First-principles data

Q: What does r²SCAN+U give for VMg₂O₄ (space group I4₁/amd)?
A: The magnetization M is 0.14 μB/atom.